orthorhombic Na1 S4 U1 Y1 in Imma, #74 by r2SCAN+rVV10 -> hole eff. mass (b direction) 1.2 m_0, effective mass of holes in the c direction 21 m_0, hole effective mass along a 42 m_0
monoclinic (NH4)2PO3F·H2O in P2_1/c, #14 by r2SCAN+rVV10 -> hole effective mass at 2° from the a axis 26 m_0
monoclinic C10H4Ba2O9 in C2/c, #15 by r2SCAN+rVV10 -> m*_h (∥ [101]) 1.3 m_0, effective mass of holes in a direction inclined at 8° to [10−1] 36 m_0
monoclinic C12H12Cl6Cu2Zr in P2_1/m, #11 by r2SCAN+rVV10 -> m_h at 2° to [001] 4.5 m_0, hole eff. mass (b direction) 4.8 m_0
orthorhombic Mg1 O10 V4 in Amm2, #38 by r2SCAN+U -> hole eff. mass (b direction) 4.2 m_0
monoclinic Br6 I2 Na3 U1 in C2/m, #12 by r2SCAN+U -> hole effective mass at 10° from the a axis 7.8 m_0, hole eff. mass (b direction) 20 m_0
monoclinic Ca2 F8 Sn1 Zn1 in P2/m, #10 by r2SCAN meta-GGA -> hole effective mass at 9° from the a axis 1.5 m_0, effective hole mass along a direction tilted 9° from the normal to the a–b plane 2.6 m_0
Tl2NiGeO6 in C2/m by r2SCAN+U -> hole eff. mass (b direction) 2.1 m_0, m_h at 12° to [001] 3.2 m_0, hole mass 12° off the bc-plane normal 8.5 m_0
orthorhombic NH4F·NH3 in Pca2_1, #29 by r2SCAN+rVV10 -> hole effective mass along a 7.4 m_0, effective mass of holes in the c direction 22 m_0, hole eff. mass (b direction) 26 m_0
orthorhombic F3 K2 O2 V1 in Pnma, #62 by r2SCAN meta-GGA -> hole eff. mass (b direction) 1.8 m_0, hole effective mass along a 34 m_0
β-Ca3N2 by r2SCAN meta-GGA -> m_h (∥ ab) 2.1 m_0, effective mass of holes in the c direction 3.1 m_0
triclinic Bi1 Se2 in P1, #1 by r2SCAN+rVV10 -> effective mass of holes at 3° to the b-axis 0.47 m_0, hole mass 7° off the bc-plane normal 1.1 m_0, effective hole mass along a direction tilted 8° from the normal to the a–b plane 1.2 m_0